First-principles data

Q: What does rMS-RPBEl give for Ti6Ga2As(10-10) (No. 189) (18.1 Å thick)?
A: The mean density of states in a window of roughly ±0.2 eV centred on EF is 0.975 states/eV per atom.

Task: estimate the AM05 result for Mg3Y3CuZn2(10-10) (No. 189) (6.4 Å thick).
Answer: mean density of states in a window of roughly ±0.2 eV centred on EF 1.154 states/eV per atom

Task: estimate the PBEsol result for a (110)-oriented film of Fe5WSi4 (~8 Å thick, indexed on the ordered crystal's axes, outermost Fe replaced by Os).
Answer: mean density of states in a window of roughly ±0.2 eV centred on EF 0.636 states/eV per atom

Task: estimate the PBEsol result for a (100)-oriented film of Y4ScSb5 (thickness ≈ 14 Å, indexed as {310} in the underlying cubic cell).
Answer: mean density of states in a window of roughly ±0.2 eV centred on EF 0.181 states/eV per atom